Computed values

Sc2TiN3 in Cmcm; hybrid DFT (HSE06); density of states within about 0.4 eV of the Fermi level 0.182 states/eV per atom
NbW3Se6Te2 in P-6m2; mBEEF; density of states within about 0.4 eV of the Fermi level 0.246 states/eV per atom
Hf2RuAl3 in P63/mmc, +3.6% [11-20] uniaxial strain; DFT (LDA); density of states within about 0.4 eV of the Fermi level 0.794 states/eV per atom
Ta2Au9Ni in P4/mmm; DFT-PBEsol; density of states within about 0.4 eV of the Fermi level 1.102 states/eV per atom; elastic constant C11 179.7 GPa; elastic constant C12 194.1 GPa; elastic constant C13 187.2 GPa; elastic constant C33 188.8 GPa; elastic constant C44 18.78 GPa
Fe5Co6In in Immm, biaxially strained by -0.8% in the (001) plane; hybrid DFT (HSE06); density of states within about 0.4 eV of the Fermi level 0.141 states/eV per atom; spin polarisation near the Fermi level 60.09 %; largest spin moment on one atom 3.253 μB
ordered HfSnS2.5Se1.5 in Pm, in the Hf2Ti2S5Se3 lattice; rev-vdW-DF2; density of states within about 0.4 eV of the Fermi level 0.207 states/eV per atom
RuInO4 in P21/c, biaxially strained by +1.5% in the (001) plane; DFT (r2SCAN); density of states within about 0.4 eV of the Fermi level 0.201 states/eV per atom; spin polarisation near the Fermi level 52.80 %; largest spin moment on one atom 1.978 μB; energy relative to the unstrained cell 3.877 meV/atom; mean in-plane stress, positive in tension 3.798 GPa
Al6N3As2Bi in Cm; DFT (r2SCAN) (remark: doubtful); density of states within about 0.4 eV of the Fermi level 0.193 states/eV per atom
NbCu2CoAl2 in Pmma, +2% [010] uniaxial strain; hybrid DFT (HSE06); density of states within about 0.4 eV of the Fermi level 0.369 states/eV per atom; energy relative to the unstrained cell 1.253 meV/atom; uniaxial stress, positive in tension 1.288 GPa
Cu3AsS4 in Pmm2; hybrid DFT (HSE06); density of states within about 0.4 eV of the Fermi level 0.325 states/eV per atom
HfRhP in Pnma; DFT-PBEsol; density of states within about 0.4 eV of the Fermi level 0.225 states/eV per atom
Fe3Si4 in C2/m, in the ferromagnetic phase; SCAN; density of states within about 0.4 eV of the Fermi level 0.463 states/eV per atom; spin polarisation near the Fermi level -20.08 %; largest spin moment on one atom 1.931 μB